Within PBE, AuVO₄ [No. 84] is found to have a formation energy of -1.4 eV/atom.
Cs2RbLuF6 [R-3] was studied in HSE06, where its formation energy equals -3.4 eV/atom.
Ir₃Se₃BrCl₂ [No. 2] was studied in r2SCAN+rVV10, where its formation energy equals -0.4 eV/atom.
Within r2SCAN+U, La₂NiRhO₆ [No. 12] is found to have a formation energy of -2.5 eV/atom.
Within rev-vdW-DF2, GaTeSe₅Cl₃ [No. 8] is found to have a formation energy of -0.4 eV/atom.
Within r2SCAN, ordered SrZr₀.₅Ti₀.₅O₃ [No. 14] is found to have a formation energy of -3.5 eV/atom.
Within r2SCAN+U, NiCrO(PO₄) [No. 15] is found to have a formation energy of -2.2 eV/atom.
Within r2SCAN, CrFe2SnGe2 [Amm2] is found to have a formation energy of 0.1 eV/atom.